Computed values

When BiInTe (P-3m1) is calculated with DFT-r2SCAN, the density is 6.55 g/cc, the energy above the lowest-energy combination of other phases is 26 meV atom⁻¹, the cohesion energy is 2.62 eV atom⁻¹ and the density of states at the Fermi level is 0.01 per eV per atom.
We ran HSEsol on KCa7Sn4Se16 (C2/m) and found that its density is 4.25 g/cc and its energy above the lowest-energy combination of other phases is 108 meV atom⁻¹.
We ran DFT-PBEsol on Y15Ag16SbSe32 (P1) and found that its density is 6.24 g/cc and its energy above the lowest-energy combination of other phases is 33 meV atom⁻¹.
When Y5Tl2Te2 (Cmce) is calculated with DFT-r2SCAN, the density is 7.14 g/cc, the energy above the lowest-energy combination of other phases is 3 meV atom⁻¹, the cohesion energy is 4.23 eV atom⁻¹ and the density of states at the Fermi level is 0.41 per eV per atom.